Calculated properties

## Au3Cu2Ge [P4/mmm], As substituting for Ge, 1 in 4
r2SCAN results
remark: doubtful
energy of substitution: 0.18 eV

## hexagonal LaB<sub>2</sub> [P6/mmm]
LDA (VWN) results
computed band-gap energy: 0.00 eV

## tetragonal Ti<sub>3</sub>TaRu<sub>2</sub>(110) [P4/mmm], d<sub>slab</sub> = 4.3 Å
HSE06 results
remark: doubtful: it includes the strain energy of another functional's geometry
surface energy: 2.48 J m-2

## Ta3Au2 [I4/mmm], (001) surface, 15.2 Å film
WC results
E<sub>vac</sub> − E<sub>F</sub>: 4.73 eV